First-principles data

4-atom Ni nanocluster on the hydroxylated α-Al2O3(0001) surface carrying 15.3 bridging OH per nm², lowest-energy structure found, unreacted with the surface
functional: HSE06+D3(BJ)//r2SCAN+rVV10
remark: the same calculation in r2SCAN+rVV10 missed its lab check; the program warned about an electronic state
binding energy per atom against isolated adatoms (positive if bound): 0.88 eV
binding energy per atom against free atoms (positive if bound): 1.90 eV
energy to split into adsorbed clusters of 2 and 2 atoms: 0.92 eV

B-doped antipolar orthorhombic Pbca HfO2 with 12.5% B on the cation sites and 3.12% charge-compensating O vacancies on the O sites, fully relaxed, single Hf28B4O62 SQS
functional: HSE06 on r2SCAN+rVV10 geometries
remark: not checked against measurements
energy relative to the polar Pca21 phase: -9.0 meV per formula unit

InMe3 adsorbed on α-quartz SiO2(0001) with 9.7 geminal silanols per nm², coverage 0.70 per nm², intact
functional: r2SCAN+rVV10
shortest bond from adsorbate In to surface O: 2.42 Å
largest change in In-C bond length on adsorption: 0.039 Å

NbAs in I41md, free-standing 1.77 nm thick (001) film, 12 atomic layers, unlike faces with the top one Nb-terminated, with 8.3 F atoms/nm² adsorbed in an ordered layer on the top face, 300 K, current along the less conductive in-plane <100> axis
functional: RPBE on rescaled r2SCAN geometries
remark: not checked against measurements
ballistic conductance per width (Fermi level shifted by -0.2 eV): 6.66 G₀/nm
ballistic conductance per width (Fermi level shifted by -0.1 eV): 5.52 G₀/nm
ballistic conductance per width (Fermi level shifted by +0.1 eV): 3.78 G₀/nm
ballistic conductance per width (Fermi level shifted by +0.2 eV): 3.35 G₀/nm

(C_O + H) near the a-SiO2/a-InGaZnO4 interface (model 2), in the amorphous SiO2, 1.7 Å away from interface 1
functional: HSE06
remark: one site in one model
net spin moment (charge state +1): 0.00 μB

bare MgO(100) surface, reaction Mg* + Hhfac(g) → Mg(hfac)* + H* (on O) at a top Mg atom (originally bonded to 5 O), 1.41 nm² surface cell
functional: r2SCAN+rVV10
remark: not checked against measurements
reaction energy of the ligand's uptake: -2.21 eV

gaseous AlCl(NMe3), name: chloro(trimethylamine)aluminium
functional: ωB97M-V//ωB97X-D3(BJ)
Al 3s share of the orbital emptied by vertical ionization: 54 %
Al 3p share of the orbital emptied by vertical ionization: 18 %
Cl 3p share of the orbital emptied by vertical ionization: 12 %
N 2p share of the orbital emptied by vertical ionization: 7 %
root-mean-square radius of the orbital emptied by vertical ionization: 1.9 Å

clean ruthenium (0001) surface, inhibitor layer of 1,3-diisopropylimidazol-2-ylidene (bound by IiPr → C9H15N2* + ½ H2), 1.57 nm² supercell
functional: rev-vdW-DF2//r2SCAN+rVV10
remark: r2SCAN+rVV10 missed its lab check on layers' densities and losses
saturation coverage (until sites run out or further molecules gain over 2.0 eV less than the first): 1.9 molecules per nm²

SiC in P63mc, (0001) surface, 4H polytype, 20.1 Å slab, relaxed in the 1×1 cell, cut between atomic planes 1.89 Å apart, with Si outermost on one side and C on the other, on the side cut with C outermost, for the Si atom 0.42 Å below the outermost atom
functional: r2SCAN
remark: may depend on the slab's thickness
outward displacement from the bulk site: 0.04 Å
lateral displacement from the bulk site: 0.00 Å
Bader charge: 2.80 e
shortest Si-C distance: 1.826 Å
atomic magnetic moment: 0.04 μB

COBr⁺ formation from gas-phase COBr2 (e⁻ + COBr2 → COBr⁺ + Br + 2e⁻)
functional: PBE0-D3(BJ)//ωB97X-D3(BJ)
remark: not checked against measurements
thermochemical threshold energy at 0 K: 10.86 eV

reaction Mo(CH2CHCH2)Cp(CO)2* → Mo(CH2CHCH2)(CO)2* + (Cp)* on Mo(110) precovered with 1.7 (Cp) per nm², surface cell area 1.75 nm²
functional: rev-vdW-DF2
remark: this method missed its lab check on clean surfaces' barriers; an adsorbed state may be short-lived; a lower path may have been missed; only an estimate, as no saddle converged; DFT didn't follow the whole path
activation barrier from the adsorbed reactant: 2.62 eV

a-Si2N2O, one triplet O2 molecule, at one cell's bottleneck, in a ring of 6 Si, 5 N and 1 O atoms, centred 1.85 Å from the nearest atom of the undisturbed glass, closest contact O to N 2.36 Å
functional: transition-state theory on r2SCAN+rVV10
remark: not checked against measurements; a learned potential made the glass; the search can miss sites where the gas takes an electron or reacts; for the intact gas, which may also react with the glass; uncertain by an order of magnitude or more; a real film may be far more permeable
log10 of the permeability in mol/(m s Pa) (that cell's, dilute gas, 25 °C): -65.7
log10 of the permeability in mol/(m s Pa) (that cell's, dilute gas, 200 °C): -47.2
log10 of the permeability in mol/(m s Pa) (that cell's, dilute gas, 400 °C): -37.8
log10 of the permeability in mol/(m s Pa) (that cell's, dilute gas, 900 °C): -28.2

InGaZnO4 (amorphous, 6.9 surface OH per nm²), Ta atom (in Cl4Ta; bonded to 4 Cl, and to 2 O of the surface) of reacted TaCl5 (split into Cl4Ta (on In and O) and Cl (on Ga)), areal coverage of 0.86 per square nanometer
functional: r2SCAN on r2SCAN+rVV10 geometries
remark: one small patch, and a learned potential made the glass; the surface is metastable, as it has a lower form; other products may be lower
Bader charge of Ta (ground state): 2.70 e
Bader charge of Ta (with the core hole, counting its charge): 2.45 e
adsorbate's gain of Bader electrons with the core hole (which overstates the charge transfer): 0.52

one Li atom on free-standing monolayer 1H-WS2 with two neighbouring empty S columns
functional: HSE06+rVV10 on r2SCAN+rVV10 geometries
remark: the same calculation in r2SCAN+rVV10 missed its lab check; the top is a crossing of two electronic states
energy relative to the free atom (at the transition state for passing through): 0.23 eV
energy relative to an adatom on the pristine sheet (at the transition state for passing through): 1.65 eV

Hf0.5Zr0.5O2 in the monoclinic P21/c phase with cation-site fractions of 6.25% La and 6.25% Al and a compensating O-site vacancy fraction of 3.12%, fully relaxed, single Hf14Zr14La2Al2O62 SQS
functional: PBEsol
remark: not checked against measurements; the polar phase is strongly distorted
energy relative to the polar Pca21 phase: -27.8 meV per formula unit

Rh(CH2CHCH2)3(ads) → Rh(CH2CHCH2)2(CH2CHCH)(ads) + H(ads) on Rh(111) at an O precoverage of 5.1 nm⁻², surface cell area 1.57 nm²
functional: rev-vdW-DF2
remark: this method missed its lab check on clean surfaces' barriers
activation barrier from the adsorbed reactant: 0.78 eV
energy of the transition state less that on the clean surface, both relative to the gas: 0.17 eV

[Ta(C3H6NO3)(OH)4] species in an aqueous medium, octahedral, singlet, ligand bound by 1 alcohol O and 1 carboxyl O, protonated at amine N; ligand, in any protonation state: L-serinate
functional: ωB97M-V/SMD//B3LYP-D4 with no outer waters
HOMO energy: -10.208 eV
LUMO energy (may be a diffuse state): 0.768 eV
continuum solvation energy: -189.1 kJ/mol
dipole moment: 15.02 D

gas-phase reaction Pt(CO)3(py) → Pt(CO)3 + pyridine, py: pyridine
functional: CCSD(T)//PBE0-D3(BJ)
remark: not checked against measurements
bond dissociation enthalpy at 298 K: 24.5 kJ/mol

the reaction Al(N(CH3)2)2(Me-amd)* → Al(N(CH3)2)2* + Me-amd* on Al-terminated θ-CuAl2(001), Me-amd: N,N'-dimethylacetamidinate
functional: rev-vdW-DF2
remark: this method missed its lab check
activation barrier from the adsorbed reactant: 0.72 eV
energy of the transition state relative to the gas-phase reactant: -1.85 eV

amorphous 1:1:2 indium-gallium-zinc oxide, Zn atom (bonded to 4 O; 3.22 Å from the defect) at interstitial H (charge +1; as a hydroxyl; nearest metals Ga at 2.4 Å, Zn at 2.5 Å, Zn at 2.6 Å, Zn at 2.8 Å and Ga at 2.9 Å)
functional: r2SCAN
remark: such values missed their lab check; a learned potential made the glass; the sign means little, as η is near 1
quadrupole coupling C_Q of ⁶⁷Zn: -15.5 MHz
field-gradient asymmetry η: 0.98

gaseous RhMeF⁻, triplet, anion of: fluoro(methyl)rhodium
functional: PBE0-D3(BJ)//ωB97X-D3(BJ)
remark: the singlet is spin-contaminated, so the true gap is probably about twice this
electronic energy of the singlet relative to the triplet: 0.37 eV

full-Heusler Ni2HfSn in Fm-3m, r2SCAN structure
functional: PBEsol + Boltzmann transport with a constant mean free path
remark: not checked against measurements
transverse orbital magnetoresistance Δρ/ρ (averaged over three axes, with field times mean free path at 100 T nm): 0.62 %
transverse orbital magnetoresistance Δρ/ρ (averaged over three axes, with field times mean free path at 1000 T nm): 38 %
longitudinal orbital magnetoresistance Δρ/ρ (averaged over three axes, with field times mean free path at 100 T nm): 0.16 %
longitudinal orbital magnetoresistance Δρ/ρ (averaged over three axes, with field times mean free path at 1000 T nm): 3.1 %

3-atom Ru cluster on H-covered Si(100)-(2×1), each dimer atom bearing one H, lowest-energy motif found, surface reactions not excluded
functional: PBEsol
remark: the same calculation in r2SCAN+rVV10 missed its lab check; an atom lies within the surface; it reacts with the surface, and a lower structure may well be missing
binding energy per atom against isolated adatoms (positive if bound): 0.98 eV
energy per atom relative to the bulk metal: 1.13 eV
binding energy per atom against free atoms (positive if bound): 6.64 eV

a single N adatom on Ni(111)
functional: RPBE
distance to the nearest Ni atom (at its lowest site): 1.76 Å
height above the clean surface's outermost atom (at its lowest site): 1.08 Å
Bader charge (at its lowest site): -0.82 e
magnitude of its Hirshfeld spin moment (at its lowest site): 0.02 μB
energy in the hcp hollow less that in the fcc hollow: 0.036 eV

surface reaction CH3C(O)CHC(O)CH2O* + O* ⟶ CH3C(O)CHC(O)CHO* + OH* on the Cu(111) slab
functional: optB88-vdW//rev-vdW-DF2
remark: the same calculation in rev-vdW-DF2 missed its lab check
activation barrier from the separately adsorbed reactants: 0.76 eV

thermal ALD of MoSi2 on Si-terminated tetragonal MoSi2(112) from MoCl4, then SiH3CH3, doses: 10 Pa for 2 s then 100 Pa for 10 s, with 5 s purges
functional: a mean-field microkinetic model on r2SCAN+rVV10//rev-vdW-DF2 (worse than guessing on published processes)
remark: this model missed its lab check; some by-products' volatility is assumed; saturation is unsure, as dense layers rebuild the surface; no growth of MoSi2, with solid SiC favoured; that may be false, as this functional puts deposition too far uphill
net Mo growth per cycle (100 °C): 0.00 atoms/nm²
net Si growth per cycle (100 °C): 0.00 atoms/nm²

rutile TiO2 codoped with 1 Sc_Ti and 1 Ta_Ti per 8 f.u., minimum-energy configuration among those tried, relaxed to σ = 0, SG P1, ideal rutile axes a ≤ b, one domain, 0 K, constant strain
functional: PBEsol
remark: the same calculation in r2SCAN+rVV10 missed its lab check; functionals give different space groups; seems to include a switch that may be irreversible; the cell is polar, so this may be a frozen ferroelectric's response; undoped rutile TiO2 comes out much too soft
permittivity between fields of ±1 MV/cm (along b): 189
polarization induced by 1 MV/cm (along b, in the stiffer sense): 13.65 μC/cm²
energy density stored at 1 MV/cm (along b, in the stiffer sense): 6.40 J/cm³
polarization induced by 1 MV/cm (along b, in the softer sense): 19.58 μC/cm²
energy density stored at 1 MV/cm (along b, in the softer sense): 5.90 J/cm³

an O vacancy holding one H in amorphous In-Ga-Zn oxide (In:Ga:Zn = 1:3:6), charge +1, with H bonded to Zn at 1.77 Å, Zn at 1.84 Å, Zn at 1.84 Å, and 2.92 Å from the nearest O
functional: r2SCAN
remark: a learned potential made the glass; this method's wavenumbers just missed their lab check
highest harmonic wavenumber of H: 1204 cm-1
Bader charge of H: -0.47 e

3-atom W cluster on TiN(111), with a full layer of O in the places of the next N, and H on one O in three, lowest-energy flat-lying configuration
functional: r2SCAN+rVV10
remark: an idealized termination; the flat form isn't level
shortest W-W distance within the cluster: 2.27 Å
shortest distance to a surface O atom: 2.02 Å
net Bader charge on the cluster: 0.84 e
net Hirshfeld spin moment on the cluster: 0.8 μB
adhesion energy against the free cluster frozen in this shape (positive if bound): 3.72 eV

fluorite calcium difluoride, Si substitutional on F
functional: DD-RSH-CAM
distance from the Si atom to its nearest neighbour, Ca (charge -3): 2.65 Å
displacement of the Si atom from the lattice site (charge -3): 1.03 Å

Sn substituting for Ga, with H added, near the a-HfO2/a-InGa3Zn2O8 interface, in the amorphous InGa3Zn2O8, 6.3 Å away from interface 1
functional: r2SCAN
remark: one site in one model; shallow levels aren't counted
stable charge across the gap of amorphous InGa3Zn2O8: 2 e

HF adsorbate on a hydroxylated TiO2(001) anatase surface with a terminal OH coverage of 4.7 per nm², molecularly adsorbed at 0.78 per nm²
functional: r2SCAN+rVV10
remark: the real surface's reconstruction is left out; at best metastable, as a reacted form is lower in r2SCAN+rVV10
net Bader charge on the adsorbate: -0.04 e
vacuum level shift on adsorption: 0.30 eV